crystal	case	theory	remark	length of the shortest tantalum–nitrogen bond [Å]	largest bond length d(Ta–N) [Å]	length of the Ta-Cl bond to the adsorbed species [Å]
bare θ-TaN(0001), ending in Ta	surface Ta atom (bonded to 3 N, and to Cl of the adsorbate; level with the adsorbate-free surface's top heavy atom; one of 2 alike) beside reacted SiMe3Cl (split into C2H6Si (on Ta), CH3 (on Ta) and Cl (on Ta)), coverage 1.12 per nm²	r2SCAN+rVV10	the surface is metastable, as it has a lower form; other products may be lower	2.22	2.27	2.58